First-principles data

Task: estimate the GGA-PBEsol result for Ir₂GeSb (space group No. 26).
Answer: heat of formation -0.25 eV per atom

Task: estimate the r²SCAN result for Ga₂AlBSb₄ (space group No. 121).
Answer: heat of formation -0.04 eV per atom

Q: What does PET-OMAD-S (machine-learned potential) give for VWCN (space group No. 31)?
A: The heat of formation is -0.71 eV per atom.

Q: What does HSE give for Sc8Zr2ZnIn (space group I4/mmm)?
A: The heat of formation is -0.12 eV per atom.

Task: estimate the r2SCAN-L result for ordered Y₃ZnAl₀.₅In₁.₅ (space group No. 107) (remark: doubtful: it includes the strain energy of another functional's geometry).
Answer: heat of formation -0.47 eV per atom

Task: estimate the r²SCAN result for KLaAg₂I₆ (space group No. 146).
Answer: heat of formation -1.27 eV per atom

Q: What does HSE give for TaRuCoZn (space group F-43m) (remark: doubtful: it includes the strain energy of another functional's geometry)?
A: The heat of formation is -0.30 eV per atom.

Q: What does GAM give for ZrVC (space group No. 11)?
A: The heat of formation is -0.04 eV per atom.

Task: estimate the r²SCAN result for Mg₃Co₄Si₄ (space group No. 217).
Answer: heat of formation -0.31 eV per atom

Task: estimate the GGA-PBEsol result for Pd₂AgGa (space group No. 139).
Answer: heat of formation -0.42 eV per atom

Task: estimate the BEEF-vdW result for Ta₂AgAl₅ (space group No. 123).
Answer: heat of formation -0.08 eV per atom

Task: estimate the GAM result for Mo2RhAl (space group Pmmm).
Answer: heat of formation -0.19 eV per atom

Task: estimate the SevenNet-0+D3(BJ) (machine-learned potential) result for ordered Ag₂SnSe₁.₅S₀.₅Te (space group No. 1).
Answer: heat of formation -0.16 eV per atom

Task: estimate the GGA-PBEsol result for FeMn2CoAl2 (space group I4/mmm).
Answer: heat of formation -0.19 eV per atom

Task: estimate the GGA-PBEsol result for CaCu₃ (space group No. 166).
Answer: heat of formation -0.05 eV per atom

Task: estimate the r2SCAN+D3(BJ) result for Ta2Mo3VC3 (space group P3m1).
Answer: heat of formation -0.38 eV per atom